According to DFT (PBEsol), an yttrium-on-radium substitution in RaAl2Te4 (space group I422, No. 97) (1 out of 4) (remark: doubtful) has a total spin moment m_s of the cell of 0.497 Bohr magnetons and a highest spin moment of any atom of 0.121 Bohr magnetons. According to r2SCAN+rVV10, Sb_Se (site 4 of 4) in 4M-YSeF (1 in 16) has a total spin moment m_s of the cell of 1 Bohr magnetons and a highest spin moment of any atom of 0.422 Bohr magnetons. According to DFT (PBEsol), Y_Nb in B-Nb2O5 (12.5% Y) has a total spin moment m_s of the cell of 1.999 Bohr magnetons and a highest spin moment of any atom of 0.556 Bohr magnetons. At the MS0 level, Ir_Ru in Y3RuO7 (space group No. 20) (1 in 4) (remark: not the ground state) shows a total spin moment m_s of the cell of 11 Bohr magnetons and a highest spin moment of any atom of 2.084 Bohr magnetons. At the HISS level, neutral V_Cl (site 2 of 2) in Cs2IrFCl5 (space group No. 107) (36-atom cell) shows a total spin moment m_s of the cell of 3 Bohr magnetons and a highest spin moment of any atom of 0.636 Bohr magnetons. At the BLYP+U level, neutral Ba_i in BaFeO6I (space group No. 149) (27-atom cell) (remark: not the ground state) shows a total spin moment m_s of the cell of 13 Bohr magnetons and a highest spin moment of any atom of 4.309 Bohr magnetons. According to LDA+U, Cr_Li (3-fold site) in anticotunnite Li2O (1 in 32) has a total spin moment m_s of the cell of 5 Bohr magnetons and a highest spin moment of any atom of 4.066 Bohr magnetons. According to r2SCAN+D3(BJ), Li_Si in CuSiO3 (space group No. 51) (25% Li) (remark: not the ground state; doubtful: the moment doesn't fit the electron count, so bands are partly filled on this k-mesh) has a total spin moment m_s of the cell of 3.914 Bohr magnetons and a highest spin moment of any atom of 0.546 Bohr magnetons.